Calculations on hexagonal Tc3ReSc2 (P63/mmc) with linear response in PBEsol yield an electron-phonon coupling λ of 1.09.
Calculations on cubic perovskite BaLiH3 with r²SCAN+rVV10 yield an energy of formation of -0.65 eV per atom.
With r²SCAN+rVV10, we obtain for monoclinic CsAsO2 (Pc) an energy of formation of -1.66 eV per atom.
With r2SCAN meta-GGA, we obtain for monoclinic PdAgRb3O4 (C2/m) a highest vibration at Γ, without the longitudinal shift of 583 cm⁻¹, a frequency of the strongest infrared line of 492 cm⁻¹, a share of the strongest infrared line in the strength of all of 56 %, a strength of the strongest infrared line of 2000 km/mol per formula unit and a strength per volume of all the infrared lines of 20.28 km/mol per Å³.
Calculations on rhombohedral Sn2Pt3Se6 (R3m) with HSE06 hybrid DFT yield a volume of 28.1 Å³ per atom.
With GGA-PBEsol, we obtain for monoclinic MgNaBO3 (C2/c) (remark: without LO-TO splitting) a top optical phonon of 1249 cm⁻¹.
Calculations on orthorhombic ScLaSrO4 (Cmc21) with r2SCAN meta-GGA yield a volume of 14.8 Å³ per atom.
With GGA-PBEsol, we obtain for pyrite CuTe2 a coherence length without defects of 387 nm, a product of λ and the phonons' mean square energy of 69 meV², a spread of the superconducting gap over the Fermi surface of 34 %, a London penetration depth without defects of 70 nm and a logarithmic mean energy of the phonons that couple of 9.6 meV.
Calculations on triclinic ordered W0.5Mo0.5O3 (P1) with r²SCAN+rVV10 yield a net moment of 0.00 μB per atom.
Calculations on rhombohedral VTaC2 (R-3m) with GGA-PBEsol yield an energy of formation of -0.57 eV per atom.
Experimentally, SbI3 (R-3) has a size of the birefringence of 0.46 (single crystal, at 700 nm, 295 K, uniaxial negative) and a refractive index of 2.78 (at 589 nm, 298 K). With r²SCAN, of the electrons alone, at long wavelengths, we obtain for rhombohedral SbI3 (R-3) a birefringence of 0.361 and a refractive index of 2.592.
Calculations on rhombohedral In5Cu2Li3O10 (R-3m) with HSE06 hybrid DFT yield a calculated band gap of 1.83 eV.
Calculations on SnCl2 (P-3m1) with r²SCAN+rVV10 yield a highest vibration at Γ, without the longitudinal shift of 185 cm⁻¹, a strongest Raman line between 120 and 400 cm⁻¹ of 185 cm⁻¹, a scattering efficiency of the strongest Raman line between 120 and 400 cm⁻¹ of 664.5 10⁻⁹ per cm and steradian, a scattering efficiency of all the Raman lines between 120 and 400 cm⁻¹, longitudinal ones aside of 779.8 10⁻⁹ per cm and steradian and a share of the strongest Raman line between 120 and 400 cm⁻¹ in the spectrum's area of 85 %.
Experiment gives BiOBr (P4/nmm) a smallest direct gap of 3.0 eV (293 K, optical absorption). With G0W0@r²SCAN, we obtain for tetragonal BiOBr (start: r²SCAN) a least direct gap by G0W0 from r2SCAN of 3.90 eV and an excess of the least direct gap over the band gap by G0W0 from r2SCAN of 0.39 eV.
Calculations on wurtzite TlP with HSE06 hybrid DFT yield an energy of formation of 0.16 eV per atom.
Calculations on cubic TlLiSb (F-43m) with r²SCAN, from the optical spectrum yield a plasma energy of the free electrons of 6.66 eV.